Simulation summary

According to DFT (r2SCAN), Ba₂AsI in R-3m, #166 has a mass density of 4.687 g/cm^3, an average nearest-neighbour interatomic distance of 3.383 Å, an a of 4.841 Å, a lattice constant c of 24.95 Å and an average distance from the As site to its 6 nearest neighbors of 3.268 Å.
At the DFT (r2SCAN) level, α-Sn in Fd-3m (+1.6% uniaxial strain along [001]) shows a mass density of 5.533 g/cm^3, an average nearest-neighbour interatomic distance of 2.850 Å, a d_min(Sn–first shell) of 2.850 Å, a d_max from Sn to its first coordination shell of 2.850 Å and a mean ε_trans of -0.504 %. Experimentally, unstrained Sn (grey, Fd-3m) has a density of 5770 kg/m³ (298 K).
At the hybrid DFT (HSE06) level, Zn₂GeSiSb₃P in P1, #1 shows a mass density of 5.069 g/cm^3, an average nearest-neighbour interatomic distance of 2.435 Å, an a of 5.916 Å, a b of 5.967 Å, a lattice constant c of 7.139 Å and an average distance from the P site to its 4 nearest neighbors of 2.363 Å.
According to hybrid DFT (HSE06), CdZn3Se2STe in Cm has a mass density of 5.172 g/cm^3, an average nearest-neighbour interatomic distance of 2.478 Å, an a of 15.43 Å, a b of 4.109 Å, a lattice constant c of 7.154 Å and a lattice parameter β (conventional cell) of 117.6 °.
According to DFT (r2SCAN), HfSiC₂ in Cm, #8 has a mass density of 7.423 g/cm^3, an average nearest-neighbour interatomic distance of 1.962 Å, an a of 10.92 Å, a b of 3.275 Å, a lattice constant c of 5.861 Å and a lattice parameter β (conventional cell) of 100.1 °.
At the DFT (r2SCAN) level, HfV3C2N2 in P3m1 shows a mass density of 8.025 g/cm^3, an average nearest-neighbour interatomic distance of 2.119 Å, an a of 2.971 Å, a lattice constant c of 10.38 Å and an average distance from the V site to its 6 nearest neighbors of 2.113 Å.
According to DFT (r2SCAN), TiIrRhPb in I-4m2 has a mass density of 14.05 g/cm^3, an average nearest-neighbour interatomic distance of 2.806 Å, an a of 4.148 Å, a lattice constant c of 7.557 Å and an average distance from the Pb site to its 12 nearest neighbors of 2.848 Å.
According to DFT (PBEsol), diyttrium trisulfide in P-3m1, #164 has a mass density of 4.032 g/cm^3, an average nearest-neighbour interatomic distance of 2.700 Å, an a of 4.299 Å, a lattice constant c of 7.048 Å and a mean distance between the S site and its first-shell neighbors of 2.814 Å. When Y2S3 (δ, P21/m) is measured, the density is 3.87 g/cm³.
According to DFT (r2SCAN), CGe₂Pb₂Si₃ in C2, #5 has a mass density of 6.215 g/cm^3, an average nearest-neighbour interatomic distance of 2.210 Å, an a of 12.22 Å, a b of 5.651 Å, a lattice constant c of 5.652 Å and a lattice parameter β (conventional cell) of 116.1 °.
At the DFT (r2SCAN) level, Si₄GeC₃ in P-43m, #215 shows a mass density of 3.625 g/cm^3, an average nearest-neighbour interatomic distance of 1.995 Å, an a of 4.661 Å, a mean interatomic distance between carbon and its 4 nearest neighbouring atoms of 1.966 Å and a mean interatomic distance between germanium and its 4 nearest neighbouring atoms of 2.195 Å.
According to DFT (r2SCAN), Cs₆AgAu₃I₂ in I4mm, #107 has a mass density of 5.597 g/cm^3, an average nearest-neighbour interatomic distance of 3.795 Å, an a of 6.271 Å, a lattice constant c of 26.41 Å, a mean interatomic distance between gold and its 14 nearest neighbouring atoms of 4.047 Å and a mean interatomic distance between silver and its 14 nearest neighbouring atoms of 4.066 Å.
According to DFT (r2SCAN), Ba₃Zn₃AsP₂H₃ in R3, #146 has a mass density of 5.214 g/cm^3, an average nearest-neighbour interatomic distance of 2.115 Å, an a of 7.377 Å, a lattice constant c of 15.16 Å and a mean distance between the Zn site and its first-shell neighbors of 1.720 Å.
According to DFT (r2SCAN), Hf₃ZrCN₃ in Pm-3m, #221 (+0.8% biaxial strain in the (110) plane) has a mass density of 11.71 g/cm^3, an average nearest-neighbour interatomic distance of 2.289 Å, a d_min(Hf–first shell) of 2.289 Å, a d_max from Hf to its first coordination shell of 2.303 Å and a strain component in the direction normal to (110) of -0.452 %.
At the DFT (r2SCAN) level, iridium monosilicide in P4/nmm, #129 shows a mass density of 13.16 g/cm^3, an average nearest-neighbour interatomic distance of 2.411 Å, an a of 3.245 Å, a lattice constant c of 5.280 Å and an average distance from the Ir site to its 6 nearest neighbors of 2.509 Å. When IrSi (Pnma) is measured, the density is 13.065 g/cm³ (X-ray).
According to DFT (PBEsol), CuAu₂BiIn in P3m1, #156 has a mass density of 12.61 g/cm^3, an average nearest-neighbour interatomic distance of 2.735 Å, an a of 4.519 Å, a lattice constant c of 5.819 Å and an average distance from the Bi site to its 8 nearest neighbors of 3.008 Å.
According to DFT (PBEsol), Sc₂Mn₃Ir in R-3m, #166 has a mass density of 8.785 g/cm^3, an average nearest-neighbour interatomic distance of 2.552 Å, an a of 4.762 Å, a lattice constant c of 12.90 Å and an average distance from the Mn site to its 6 nearest neighbors of 2.438 Å.